Calculated properties

| Crystal | Theory | Remark | Nearest-neighbour distance to Zn at the preferred adsorption site [angstrom] | Vertical distance above the outermost atom of the clean surface, at the minimum-energy site [angstrom] | Bader partial charge at the energetically preferred site [e] | Adatom local spin magnetic moment, magnitude, by Hirshfeld analysis at the energetically most favorable site [μB] |
|---|---|---|---|---|---|---|
| single Co adatom on one layer of pseudomorphic Zn on Cu(100) | r2SCAN+rVV10 | the adatom is metastable, as it's lower once it enters or rearranges the surface; the adatom is partly embedded, or the surface buckles under it; the added element's arrangement is assumed | 2.43 | 1.58 | 0.01 | 2.07 |